Computed values

Calculations on the W-O pair (W on Ru's site and interstitial O) in Ru (P63/mmc) (96-site supercell, 1.90 Å apart, sharing no host neighbours, O beside 3 Ru) with DFT-r2SCAN (remark: not checked against measurements; the interaction reaches far, so further shells and periodic images may matter) yield a binding energy (positive for attraction) of 0.220 eV.